DFT results

SrGeTeO₆ (P312) was studied in DFT-r2SCAN, where its lattice thermal conductivity anisotropy κ_max/κ_min at 300 K (r2SCAN) equals 2.2, its smallest principal value of the lattice thermal conductivity tensor at 300 K calculated with the r²SCAN functional equals 5.70 W/m·K, its r2SCAN BTE mode-averaged phonon linewidth normalized by frequency at 300 K equals 1.1 %, its largest eigenvalue of κ_lat (r2SCAN, phonon BTE, T = 300 K) equals 12.34 W/m·K, its phonon mean free path at 50% cumulative lattice thermal conductivity at 300 K (BTE, r2SCAN) equals 35.1 nm and its isotope-pure κph at T = 300 K, averaged over directions (BTE, r2SCAN) equals 10.31 W/m·K.
Within DFT-r2SCAN, Sr2CaUO6 (P21/c) is found to have a lattice thermal conductivity anisotropy κ_max/κ_min at 300 K (r2SCAN) of 1.2, a smallest principal value of the lattice thermal conductivity tensor at 300 K calculated with the r²SCAN functional of 2.73 W/m·K, an average frequency-normalised phonon broadening at 300 K at the r2SCAN level of 3.4 %, a largest eigenvalue of κ_lat (r2SCAN, phonon BTE, T = 300 K) of 3.29 W/m·K, a phonon mean free path at 50% cumulative lattice thermal conductivity at 300 K (BTE, r2SCAN) of 39.3 nm and an isotope-pure κph at T = 300 K, averaged over directions (BTE, r2SCAN) of 2.98 W/m·K.